PBEsol gives TaPt8 (I4/mmm, No. 139) a bulk modulus of 287 GPa. r2SCAN gives RuPdSb (F-43m, No. 216) a bulk modulus of 160 GPa. PET-OMAD-S (machine-learned potential) predicts that Sn2PbCdTe4 (Cmmm, No. 65) has a bulk modulus of 43 GPa. PBEsol gives ordered Mg0.2Cd0.6Hg0.2Se0.2Te0.8 (P1, No. 1) a bulk modulus of 42 GPa. PET-OMAD-S (machine-learned potential) predicts that Hf2NbAl (Cmcm, No. 63) has a bulk modulus of 116 GPa. PBEsol gives Ca3Ni7Si2 (R-3m, No. 166) a bulk modulus of 112 GPa. MACE-MPA-0 (machine-learned potential) gives Ti6C2O (P42/mnm) a bulk modulus of 208 GPa. PET-OMat-S (machine-learned potential) gives MgZn2WN4 (I-42m, No. 121) a bulk modulus of 132 GPa. PET-OMAD-S (machine-learned potential) gives TiNbMo (P3m1, No. 156) a bulk modulus of 162 GPa. MACE-MPA-0 (machine-learned potential) gives La4IrRh3Au2 (Cm) a bulk modulus of 81 GPa. PBEsol gives Y4RuPt3 (P4/mmm, No. 123) a bulk modulus of 125 GPa. PBEsol predicts that Ti3SiC (Pnma, No. 62) has a bulk modulus of 171 GPa. PET-OMat-S (machine-learned potential) predicts that Cu2HPS4 (P1, No. 1) has a bulk modulus of 44 GPa. PET-OMat-S (machine-learned potential) gives ordered K2CuAs0.5Sb0.5 (Amm2, No. 38) a bulk modulus of 20 GPa. SevenNet-l3i5 (machine-learned potential) predicts that SrMnRhGe2 (I-4m2, No. 119) has a bulk modulus of 54 GPa. PET-OMat-S (machine-learned potential) gives MoPt4 (I4/m, No. 87) a bulk modulus of 258 GPa. PBEsol gives Ge5Sb3 (Pm-3m, No. 221) a bulk modulus of 71 GPa. PET-OMat-S (machine-learned potential) predicts that ordered Cd0.2Zn0.8Se0.6Te0.4 (Imm2, No. 44) has a bulk modulus of 47 GPa. PBEsol gives SrAuBiSe3 (P21/m, No. 11) a bulk modulus of 47 GPa. PET-OMAD-S (machine-learned potential) gives Sc4RhGa3 (P4/mmm, No. 123) a bulk modulus of 92 GPa. SevenNet-l3i5 (machine-learned potential) predicts that ordered Ba0.5Sr0.5PtSn3 (Amm2, No. 38) has a bulk modulus of 66 GPa. PBEsol predicts that Ir4Pt2AlCo5 (I4/mmm) (remark: doubtful) has a bulk modulus of 263 GPa. PET-MAD-S 1.6 (machine-learned potential) gives Ra2PdO3 (Immm, No. 71) a bulk modulus of 84 GPa. PBEsol predicts that AuGaS2 (R-3m) has a bulk modulus of 80 GPa.